Simulation summary

We ran r2SCAN on NbW6Mo5 (space group Immm) and found that its lattice parameter along the a axis is 4.478 Å, its unit-cell parameter b is 6.341 Å and its c is 13.47 Å.
We ran r2SCAN on GaAl5Pd2Ni8 (space group I4/mmm, tetragonal) and found that its enthalpy of formation is -0.55 eV per atom.
We ran PBEsol on Cu2CaO3 (space group Pmmn, orthorhombic) and found that its average volume per atom is 12.1 Å3/atom.
When Cu2ZrSi2 (space group I4/mmm, tetragonal) is calculated with PBEsol (remark: without LO-TO splitting), the highest phonon wavenumber at q = 0 (without LO–TO splitting) is 532 1/cm.
When Co2LaSiP(100) surface (space group I4mm, tetragonal) (5.9 Å thick layer) is calculated with r2SCAN, the surface formation energy is 1.64 J/m².
We ran r2SCAN on a nickel-for-zinc substitution (Ni_Zn) (site 1 of 3) in InZn4Pt3Sr2 (space group C222, orthorhombic) (1 of 12 replaced) and found that its near-Fermi-level density of states (DOS, window half-width ≈ 0.4 eV) is 0.435 states/eV per atom.
We ran SCAN on a neutral silicon-on-indium antisite (Si_In) in InCr6Si (space group Pm-3, cubic) (32-atom cell, μi = μi(pure element)) (remark: doubtful: it includes the strain energy of another functional's geometry) and found that its E_f is -2.19 eV.
When AlGa6N7 (space group R3m, rhombohedral) is calculated with GFN1-xTB (tight binding), the G_Hill is 54.09 GPa, the VRH Young's modulus is 136.9 GPa, the stiffness matrix element C11 is 179.1 GPa, the stiffness matrix element C12 is 61.80 GPa, the stiffness matrix element C13 is 51.49 GPa and the stiffness matrix element C33 is 189.9 GPa.
We ran r2SCAN+SOC on Ag2Au2La(100) surface (space group I4/mmm, tetragonal) (6.0 Å thick layer) and found that its near-Fermi-level density of states (DOS, window half-width ≈ 0.2 eV) is 0.499 states/eV per atom.
We ran PBEsol on a rhenium-for-germanium substitution (Re_Ge) in La2MgGeO6 (space group R-3, rhombohedral) (1 of 4 replaced) and found that its net spin magnetisation per cell is 3 Bohr magnetons.
When a thin (010)-oriented layer of SnPbCa2O6 (around 12 Å in thickness, indices relative to the ordered structure's axes, outermost O exchanged for S) is calculated with HSE06, the ionization energy is 7.39 eV.
When Bi substituting for Ge in Sr3GeO (space group Imma) (1 in 8) is calculated with HSE06 (remark: doubtful: it includes the strain energy of another functional's geometry), the ΔE_sub is -0.47 eV.
We ran SevenNet-l3i5 (machine-learned potential) on GaZnPdRh(110) surface (space group P4mm, tetragonal) (8.6 Å thick layer) and found that its surface formation energy is 1.13 J/m².
We ran optB88-vdW on PtMg2Sr(11-20) surface (space group R3m, rhombohedral) (13.8 Å thick layer) and found that its calculated band gap Eg is 0.00 eV.
We ran PBEsol on a thin (100)-oriented layer of In2Pd4Ca (≈8-Å-thick layer, indices in the ordered crystal's lattice basis) and found that its WF is 4.38 eV.
When a titanium-for-aluminum substitution (Ti_Al) in B2 AlPd (space group Pm-3m, cubic) (1 of 16 replaced) is calculated with r2SCAN, the lattice parameter along the a axis is 3.059 Å, the ⟨dNN⟩ (dopant site, 8-fold coordination) is 2.661 Å and the lattice volume change on a per-atom basis is 0.750 %.